compound  symmetry  method  mean separation ⟨d⟩ between molybdenum and its 4 closest neighbors [Å]
Hg2MoWO8  C2  r²SCAN  1.832